Hf2Se3S (P-3m1) by HSE06+D3(BJ) (remark: doubtful: it includes the strain energy of another functional's geometry) => formation energy referenced to the P-3m1 phases of HfS2 and HfSe2 3.702 meV atom⁻¹